DFT results

rhombohedral SnGeSSe (R3m, #160) was studied in DFT (r2SCAN), where its average electron effective mass equals 0.28 m₀.
SrCa2Au3 (P4/mmm) was studied in DFT-PBEsol, where its volume equals 23.9 Å³/atom.